Cu4TiTe4 (space group I-42m, no. 121) was studied in HISS, where its electron band mass equals 0.67 mₑ.
Ba4PI5 (space group C2/m, no. 12) was studied in DFT-LDA (remark: doubtful), where its electron band mass equals 0.48 mₑ.
Within r²SCAN, CsScBiH (space group P3m1, no. 156) (remark: doubtful) is found to have an electron band mass of 2.05 mₑ.
InGa3Al4P8 (space group R3m, no. 160) was studied in HSE, where its electron band mass equals 0.35 mₑ.
Ge4S7O (space group P1, no. 1) was studied in DFT-LDA, where its electron band mass equals 0.76 mₑ.
LaFeF6 (space group Fm-3m, no. 225) was studied in PBEsol+U (remark: doubtful), where its electron band mass equals 5.43 mₑ.
Within r²SCAN, TeAsBr (space group P63mc, no. 186) is found to have an electron band mass of 0.25 mₑ.
Within GGA-PBEsol, Cs2H6GeO6 (space group R-3, no. 148) is found to have an electron band mass of 0.40 mₑ.
MgAl2GeN4 (space group I-4) was studied in HLE17, where its electron band mass equals 0.30 mₑ.
Within EV93, KPbF3 (space group Pmmn, no. 59) (remark: doubtful) is found to have an electron band mass of 0.85 mₑ.
Within HSE, Cs2PdF3Cl (space group Amm2, no. 38) (remark: doubtful) is found to have an electron band mass of 2.28 mₑ.
Mg3ZnSn2O8 (space group R-3m, no. 166) was studied in v2-sregTM, where its electron band mass equals 0.26 mₑ.
Within r²SCAN, Pb4Cd2SeTe5 (space group P3m1, no. 156) is found to have an electron band mass of 0.16 mₑ.
TlPbTeCl (space group R3m, no. 160) was studied in WC, where its electron band mass equals 0.21 mₑ.
LiAgCl2 (space group P-4m2, no. 115) was studied in r²SCAN, where its electron band mass equals 0.43 mₑ.
Within r²SCAN, Ba2MgSeO6 (space group Fm-3m, no. 225) is found to have an electron band mass of 0.33 mₑ.
Na2Hg2TeSe (space group C2/m, no. 12) was studied in optB88-vdW, where its electron band mass equals 0.31 mₑ.
K3LuBi2O8 (space group P-3m1, no. 164) was studied in r²SCAN, where its electron band mass equals 0.42 mₑ.
Within r²SCAN+D4, Ca2CdZnSe4 (space group R3m, no. 160) is found to have an electron band mass of 0.18 mₑ.
Within TM, Na2CdO2 (space group I4/mmm, no. 139) is found to have an electron band mass of 0.45 mₑ.
Within r²SCAN, Ba2ScNaO4 (space group P4/mmm) is found to have an electron band mass of 0.51 mₑ.
Pb2Ge3SeTe4 (space group Imm2) was studied in HSE, where its electron band mass equals 0.18 mₑ.
BaHfSb2O8 (space group C2/m, no. 12) was studied in r²SCAN+D3(BJ), where its electron band mass equals 0.48 mₑ.
WMoO6 (space group R3m, no. 160) was studied in r²SCAN, where its electron band mass equals 0.88 mₑ.
Zn4As2IBr (space group I-4) was studied in r²SCAN, where its electron band mass equals 0.14 mₑ.
Rb2Na4Ag2SO3 (space group Pm) was studied in GGA-PBEsol, where its electron band mass equals 0.67 mₑ.
Within GLLB-SC, Y4SeS3Te2 (space group C2) is found to have an electron band mass of 0.42 mₑ.
Within DFT-LDA, NaGaSe2 (space group I-42d) is found to have an electron band mass of 0.19 mₑ.
Within r²SCAN, K2SrCd2S4 (space group C2/m, no. 12) is found to have an electron band mass of 0.31 mₑ.
Within SCAN+rVV10, Ca3BPO3 (space group P63/mmc, no. 194) (remark: doubtful) is found to have an electron band mass of 0.90 mₑ.
Within GGA-PBEsol, GaAl4P2N3 (space group C2, no. 5) is found to have an electron band mass of 0.32 mₑ.
K2TeBr4I2 (space group I4/m) was studied in DFT-LDA, where its electron band mass equals 0.52 mₑ.